Computed values

At the B3LYP-D4/C-PCM with 12 explicit outer waters level, aqueous [Co(C6H5N3)(OH)(H2O)4]²⁺ (octahedral, singlet, ligand bound by 1 ring N, protonated at ring N; ligand, in any protonation state: benzotriazole) shows an average Co–N bond distance to the ligand ring of 1.921 Å, an average Co–O(hydroxide) bond length of 1.854 Å, a Co–water bond distance (avg.) of 1.944 Å, a number of H-bonds donated to outer-shell waters of 10 and a total number of HBs accepted from the outer solvating waters of 2.